DFT results

When the recoil ejection of O from the surface of bare amorphous Al$_2$O$_3$ (kick along the outward normal to the O atom, which has 2 O-Al bonds to the surface and is outermost, 1.11 nm² cell at 0 K) is calculated with r2SCAN (remark: a learned potential made the glass), the mean O–Al anchoring bond length, pre-kick is 1.73 Å, the atoms-in-molecules (AIM) charge on the kicked O before the impulse is -1.60 e and the mean Bader charge on the bonded Al neighbors before the kick is 2.46 e.